Crystal, System, Theory, Remark, Result
otherwise H-covered Si(001)-2×1, "reaction SiHCl3(g) → SiCl3* + H* (dissociative adsorption) at neighbouring atoms of two dimers in one row (bare Si and bare Si), 2.36 nm² cell", r2SCAN+rVV10, not checked against measurements, "adsorption energy before reaction (negative if bound) -0.36 eV; energy of reaction, from isolated reactants to product -2.65 eV"
SiO2(101) surface (α-cristobalite) bearing 4.9 OH/nm² as single silanols, "reaction O-HfCl3* + glycol → O-HfCl2(OCH2CH2OH)* + HCl (co-reactant's ligand exchange; following O-H* + HfCl4 → O-HfCl3* + HCl; the grafted Hf is bonded to one O and one OH of the surface), periodic surface cell, 1.63 nm²", rev-vdW-DF2//r2SCAN+rVV10, not checked against measurements, "adsorption energy before reaction (negative if bound) -1.44 eV; reaction energy after desorption of the gaseous product, relative to the separated reactants -0.41 eV; energy of the separated products relative to the separated reactants, at the best site found -0.63 eV; energy change from separated reactants to products still adsorbed on the surface -0.84 eV; desorption energy E_des (gaseous product) 0.43 eV"